First-principles data

crystal  symmetry  system  method  remark  result
Na4InBr5(001) slab  I4/m  12.2 Å film  r2SCAN+rVV10  -  surface formation energy 0.16 J/m^2
BaScSi(100) slab  P4/nmm  7.2 Å film  HSEsol  doubtful: it includes the strain energy of another functional's geometry  surface formation energy 0.93 J/m^2
Ag2CdSiTe4  I-42m  (100) surface, 15.7 Å film  HSE06 hybrid DFT  -  calculated energy band gap 1.49 eV
AgCrP2S6 (silver chromium thiophosphate)  P2/c  Cd-for-Ag substitution, 1 in 4  rVV10  not the ground state  ΔE_sub -0.64 eV
CaZnGa3  I-4m2  (100) surface, 8.3 Å film  TM  doubtful: it includes the strain energy of another functional's geometry  surface formation energy 1.13 J/m^2
Ruddlesden-Popper Sr3Fe2O6(101) slab  I4/mmm  7.5 Å film  GGA-PBEsol  not the ground state  net magnetic moment μ 0.78 μB/atom
Zr2C  R-3m  (10-11) surface, 11.3 Å film  HSE06 hybrid DFT  -  calculated energy band gap 0.00 eV
Ta2Pd4Au3  C2/m  (100) surface, 8.4 Å film  HSE06 hybrid DFT  -  E_vac − EF 4.01 eV